{"formula": "tiemannite (HgSe)", "case": "point defect Na(Hg), sublattice concentration 1/16", "xc": "DFT-r2SCAN", "a [Å]": 6.188, "mean dopant–neighbour distance over the 4 closest atoms [Å]": 2.772, "per-atom volume change ΔV/V0 [%]": 0.172}
{"formula": "LuScS2Br2", "case": "sheet", "xc": "DFT-HSE06", "a [Å]": 3.862, "b-axis lattice constant [Å]": 5.184, "geometric thickness (center to center of the outermost atoms) [Å]": 5.988}
{"formula": "Ag3AsO4", "sg": "R3c", "xc": "DFT-r2SCAN", "a [Å]": 8.698, "unit-cell parameter c [Å]": 10.62, "density ρ [g/cc]": 6.620, "average nearest-neighbour interatomic distance [Å]": 1.919, "experiment": "Ag3AsO4 (P-43n): density 6.657 g/cm³"}
{"formula": "Mo2V2Se7Te", "sg": "Cm", "xc": "rVV10", "a [Å]": 26.98, "b-axis lattice constant [Å]": 3.395, "unit-cell parameter c [Å]": 5.879}
{"formula": "Ti2Fe2Rh2GaAl", "sg": "P-4m2", "case": "point defect Nb(Ti) (site 2 of 2), sublattice concentration 1/8", "xc": "DFT-r2SCAN", "a [Å]": 4.202, "unit-cell parameter c [Å]": 5.941, "mean dopant–neighbour distance over the 8 closest atoms [Å]": 2.579, "per-atom volume change ΔV/V0 [%]": 0.855}
{"formula": "In2Al2PAs3", "sg": "P3m1", "xc": "DFT-HSE06", "a [Å]": 4.115, "unit-cell parameter c [Å]": 13.57, "density ρ [g/cc]": 4.501, "average nearest-neighbour interatomic distance [Å]": 2.489, "closest atom–atom distance [Å]": 2.383}
{"formula": "VNi", "sg": "Pnma", "case": "point defect Ta(V) (10-fold site), sublattice concentration 1/16", "xc": "DFT-r2SCAN", "a [Å]": 9.599, "b-axis lattice constant [Å]": 3.963, "unit-cell parameter c [Å]": 5.011, "mean dopant–neighbour distance over the 10 closest atoms [Å]": 2.566, "per-atom volume change ΔV/V0 [%]": 1.388}
{"formula": "CaBSi", "sg": "P-6m2", "case": "C substituting for B, 25% C", "xc": "DFT-r2SCAN", "a [Å]": 3.489, "unit-cell parameter c [Å]": 4.387, "mean dopant–neighbour distance over the 3 closest atoms [Å]": 1.985, "per-atom volume change ΔV/V0 [%]": -2.852}
{"formula": "InSb", "sg": "P3m1", "case": "Re substituting for In, 1 in 18", "xc": "DFT-r2SCAN", "a [Å]": 4.602, "unit-cell parameter c [Å]": 7.584, "mean dopant–neighbour distance over the 4 closest atoms [Å]": 2.591, "per-atom volume change ΔV/V0 [%]": -1.204}
{"formula": "Hf4NbC4N", "sg": "R-3m", "case": "point defect Zr(Hf) (next to 6 C), sublattice concentration 1/16", "xc": "DFT-r2SCAN", "a [Å]": 3.249, "unit-cell parameter c [Å]": 39.67, "mean dopant–neighbour distance over the 6 closest atoms [Å]": 2.332, "per-atom volume change ΔV/V0 [%]": 0.237}
{"formula": "Co3Cu4Al", "sg": "P3m1", "xc": "DFT-r2SCAN", "a [Å]": 2.547, "unit-cell parameter c [Å]": 16.56}
{"formula": "Bi2Se2Te", "case": "point defect P(Se) (6-fold site) in a sheet, sublattice concentration 1/14", "xc": "DFT-r2SCAN", "a [Å]": 4.227, "geometric thickness (center to center of the outermost atoms) [Å]": 7.135, "mean dopant–neighbour distance over the 6 closest atoms [Å]": 2.982, "change in the in-plane area per atom [%]": -0.540}
{"formula": "CoPt3", "sg": "Pmmm", "case": "Zn substituting for Pt (next to 4 Co and 8 Pt), 16.7% Zn", "xc": "DFT-r2SCAN", "a [Å]": 2.712, "mean dopant–neighbour distance over the 12 closest atoms [Å]": 2.709, "per-atom volume change ΔV/V0 [%]": -1.692}
{"formula": "BaSrAl4", "sg": "F-43m", "case": "La substituting for Sr, 1 in 4", "xc": "DFT-r2SCAN", "a [Å]": 8.370, "mean dopant–neighbour distance over the 16 closest atoms [Å]": 3.482, "per-atom volume change ΔV/V0 [%]": -0.881}
{"formula": "Ti3TaIn2C2", "sg": "P3m1", "xc": "DFT-r2SCAN", "a [Å]": 3.125, "unit-cell parameter c [Å]": 14.26}
{"formula": "RbNa2SbO4", "sg": "I-42m", "xc": "DFT-HSE06", "a [Å]": 5.944, "unit-cell parameter c [Å]": 7.835, "density ρ [g/cc]": 3.806, "average nearest-neighbour interatomic distance [Å]": 2.120, "closest atom–atom distance [Å]": 1.878}
{"formula": "Hf4TiCN4", "sg": "I4/m", "xc": "DFT-r2SCAN", "a [Å]": 7.143, "unit-cell parameter c [Å]": 4.473}
{"formula": "Ge2SSe", "sg": "Cm", "xc": "DFT-PBEsol", "a [Å]": 6.651, "b-axis lattice constant [Å]": 3.840, "unit-cell parameter c [Å]": 25.93}
{"formula": "stannite Cu2CdSnSe4", "case": "point defect Ca(Cu), sublattice concentration 1/8", "xc": "DFT-r2SCAN", "a [Å]": 5.922, "unit-cell parameter c [Å]": 11.68, "mean dopant–neighbour distance over the 4 closest atoms [Å]": 2.788, "per-atom volume change ΔV/V0 [%]": 4.280}
{"formula": "Hg4Zn2Se3Te3", "sg": "Cm", "xc": "DFT-r2SCAN", "a [Å]": 7.599, "b-axis lattice constant [Å]": 4.399, "unit-cell parameter c [Å]": 21.65, "density ρ [g/cc]": 7.126, "average nearest-neighbour interatomic distance [Å]": 2.625, "average nearest-neighbor distance around Te (CN = 4) [Å]": 2.768}
{"formula": "BaIrGa2", "sg": "R-3m", "xc": "DFT-r2SCAN", "a [Å]": 4.301, "unit-cell parameter c [Å]": 17.76, "density ρ [g/cc]": 8.211, "average nearest-neighbour interatomic distance [Å]": 2.772, "closest atom–atom distance [Å]": 2.548}
{"formula": "LaCu6In6", "sg": "C2/m", "case": "point defect Sn(In) (site 2 of 3), sublattice concentration 1/12", "xc": "DFT-r2SCAN", "a [Å]": 10.71, "b-axis lattice constant [Å]": 9.290, "unit-cell parameter c [Å]": 5.480, "mean dopant–neighbour distance over the 14 closest atoms [Å]": 3.077, "per-atom volume change ΔV/V0 [%]": 0.319}
{"formula": "RuRh", "sg": "P-3m1", "case": "Pt substituting for Rh (next to 12 Rh), 6.25% Pt", "xc": "DFT-r2SCAN", "a [Å]": 2.708, "unit-cell parameter c [Å]": 17.29, "mean dopant–neighbour distance over the 12 closest atoms [Å]": 2.716, "per-atom volume change ΔV/V0 [%]": 0.339}
{"formula": "RbNbCl6", "sg": "R-3m", "case": "Cs substituting for Rb, 12.5% Cs", "xc": "DFT-HSE06", "a [Å]": 10.00, "unit-cell parameter c [Å]": 8.796, "mean dopant–neighbour distance over the 12 closest atoms [Å]": 3.772, "per-atom volume change ΔV/V0 [%]": 0.357}
{"formula": "Ba2IrCuO6", "sg": "I4/m", "case": "point defect Sr(Ba), sublattice concentration 1/6", "xc": "DFT-r2SCAN", "remark": "not the ground state", "a [Å]": 5.518, "unit-cell parameter c [Å]": 8.646, "mean dopant–neighbour distance over the 12 closest atoms [Å]": 2.832, "per-atom volume change ΔV/V0 [%]": -0.927}
{"formula": "InGa4P4Sb", "sg": "Imm2", "xc": "DFT-r2SCAN", "a [Å]": 3.985, "b-axis lattice constant [Å]": 20.22, "unit-cell parameter c [Å]": 5.647}
{"formula": "Ga5Al3Sb8", "sg": "Cm", "xc": "DFT-r2SCAN", "a [Å]": 7.529, "b-axis lattice constant [Å]": 4.348, "unit-cell parameter c [Å]": 28.51}
{"formula": "CuTi2Bi3", "sg": "P-4m2", "xc": "DFT-r2SCAN", "a [Å]": 3.920, "unit-cell parameter c [Å]": 8.467}
{"formula": "HfTiGe2O8", "sg": "Pmmm", "case": "N substituting for O (next to 2 Ge and 1 Ti), 1 in 32", "xc": "DFT-HSE06", "a [Å]": 2.972, "b-axis lattice constant [Å]": 6.449, "unit-cell parameter c [Å]": 6.548, "mean dopant–neighbour distance over the 3 closest atoms [Å]": 2.018, "per-atom volume change ΔV/V0 [%]": 0.562}
{"formula": "ZnSn2", "sg": "Fm-3m", "case": "point defect Hg(Zn), sublattice concentration 1/8", "xc": "DFT-r2SCAN", "a [Å]": 6.729, "mean dopant–neighbour distance over the 8 closest atoms [Å]": 3.017, "per-atom volume change ΔV/V0 [%]": 1.942}
{"formula": "Ca3Mg2Al7", "sg": "C2/m", "case": "Hg substituting for Al (6-fold site), 1 in 21", "xc": "DFT-PBEsol", "a [Å]": 9.834, "b-axis lattice constant [Å]": 5.677, "unit-cell parameter c [Å]": 9.681, "mean dopant–neighbour distance over the 6 closest atoms [Å]": 2.796, "per-atom volume change ΔV/V0 [%]": 0.517}
{"formula": "rutile (TiO2)", "case": "point defect Cr(Ti), sublattice concentration 1/8", "xc": "DFT-HSE06", "a [Å]": 4.556, "unit-cell parameter c [Å]": 2.940, "mean dopant–neighbour distance over the 6 closest atoms [Å]": 1.913, "per-atom volume change ΔV/V0 [%]": -1.215}